With LAK on r²SCAN geometries, we obtain for an O atom (bonded to 1 In, 1 Ga and 1 Zn at 1.87 to 2.11 Å) in low-density amorphous structure of InGaZnO4 at 5.53 grams per cubic centimetre (melt-quench model no. 4, without defects) (remark: such values missed their lab check; a learned potential made the glass) a quadrupole coupling C_Q of ¹⁷O of 4.73 MHz.